Q: What does DFT-PBEsol give for Ti$_6$C$_2$N (#136)?
A: The bulk modulus K is 204 GPa.

Q: What does MS0 give for $\mathrm{Pb_{Au}}$ in KAuTe (#194) (x_Pb = 12.5%) (remark: doubtful: the moment doesn't fit the electron count, so bands are partly filled on this k-mesh)?
A: The total magnetic moment per cell is 0.555 Bohr magnetons and the maximum local spin moment is 0.129 Bohr magnetons.

Task: estimate the optB88-vdW result for neutral $\mathrm{Mo_{i}}$ in Hf$_5$MoSi$_4$ (#83) (30-atom supercell).
Answer: density of states within about 0.4 eV of the Fermi energy 0.474 states/eV per atom

Task: estimate the DFT-PBEsol result for RuCo$_5$Ni (#160).
Answer: magnetization M 1.17 μB per atom